Calculated properties

Q: What does DFT (r2SCAN) give for the (110) surface of Ag$_7$Cd (No. 225)?
A: The work function is 4.17 eV.

Task: estimate the DFT (r2SCAN) result for the (010) surface of TiNbOs (Cmcm).
Answer: work function 4.56 eV

Q: What does DFT (r2SCAN) give for the (001) surface of Pd$_8$Sn$_2$As (No. 123)?
A: The work function is 5.30 eV.

Task: estimate the DFT (r2SCAN) result for the (221) surface of Nb$_6$OsPt (No. 200).
Answer: work function 3.84 eV

Task: estimate the DFT (PBEsol) result for the (111) surface of Hf$_3$Ge$_2$ (No. 127).
Answer: work function 4.22 eV

Q: What does DFT (PBEsol) give for the (113) surface of Mg3RhSn (Cmcm)?
A: The work function is 3.92 eV.

Task: estimate the DFT (r2SCAN) result for the (061) surface of Th$_2$Cu$_2$Sn (No. 65).
Answer: work function 3.48 eV

Task: estimate the DFT (r2SCAN) result for the (100) surface of Sc$_6$IrAg$_5$ (No. 65).
Answer: work function 3.57 eV

Task: estimate the DFT (r2SCAN) result for the (017) surface of La$_3$Ni$_4$Si$_4$ (No. 71) (no spin).
Answer: work function 3.48 eV

Task: estimate the DFT (r2SCAN) result for the (20-3) surface of Hf5Sn2 (C2/m).
Answer: work function 4.06 eV

Q: What does DFT (r2SCAN) give for the (210) surface of Fe$_2$TaGa (No. 225)?
A: The work function is 4.17 eV.

Task: estimate the DFT (r2SCAN) result for the (110) surface of La$_3$Ni$_2$B$_2$N$_3$ (No. 139) (no spin).
Answer: work function 2.51 eV

Q: What does DFT (r2SCAN) give for the (11-23) surface of V6MnGa (R-3m)?
A: The work function is 4.14 eV.

Q: What does DFT (PBEsol) give for the (102) surface of Ca$_5$Si$_3$ (No. 140)?
A: The work function is 3.02 eV.

Q: What does DFT (r2SCAN) give for the (110) surface of MoSi2-type Ti$_2$Pd (No. 139)?
A: The work function is 4.08 eV.

Q: What does DFT (r2SCAN) give for the (113) surface of Ti3NiSi3 (C2/m) (no spin)?
A: The work function is 4.64 eV.

Q: What does DFT (PBEsol) give for the (114) surface of HfVGe (No. 139)?
A: The work function is 4.04 eV.

Task: estimate the r2SCAN+rVV10 result for the (114) surface of Li3La4Bi8 (P-4m2).
Answer: work function 4.11 eV

Task: estimate the DFT (r2SCAN) result for the (100) surface of Ca$_2$Ni$_9$Ga (No. 65).
Answer: work function 3.77 eV

Q: What does DFT (PBEsol) give for the (010) surface of Sc$_3$P$_2$S (No. 71)?
A: The work function is 3.53 eV.

Q: What does DFT (r2SCAN) give for the (11$\bar{2}$1) surface of Hf$_2$Zr$_6$N (No. 164)?
A: The work function is 3.43 eV.

Task: estimate the DFT (r2SCAN) result for the (11$\bar{2}$0) surface of CoNiSi$_4$ (No. 166) (no spin).
Answer: work function 5.03 eV

Task: estimate the DFT (r2SCAN) result for the (111) surface of Cu$_4$TeSe$_5$ (No. 59).
Answer: work function 5.21 eV

Task: estimate the DFT (r2SCAN) result for the (130) surface of YPdCd$_2$ (No. 63).
Answer: work function 3.85 eV

Q: What does DFT (r2SCAN) give for the (001) surface of Ca$_3$Pd$_6$Bi$_5$ (No. 71)?
A: The work function is 3.69 eV.

Q: What does DFT (PBEsol) give for the (211) surface of CsCl-type ruthenium monosilicide (No. 221)?
A: The work function is 4.88 eV.

Q: What does DFT (r2SCAN) give for the (10$\bar{1}$1) surface of Hf$_5$Si$_3$ (No. 193)?
A: The work function is 3.63 eV.

Q: What does RPBE give for the (131) surface of Pd$_{13}$B$_2$ (No. 2)?
A: The work function is 4.85 eV.

Task: estimate the DFT (PBEsol) result for the (107) surface of Re$_2$Al (No. 139).
Answer: work function 4.36 eV

Task: estimate the DFT (r2SCAN) result for the (10-11) surface of YHgIn (P-62m).
Answer: work function 3.87 eV

Task: estimate the DFT (r2SCAN) result for the (100) surface of γ-Nb$_4$N$_3$.
Answer: work function 3.10 eV

Task: estimate the DFT (r2SCAN) result for the (114) surface of Ho$_2$Co$_2$Ga (No. 71).
Answer: work function 3.33 eV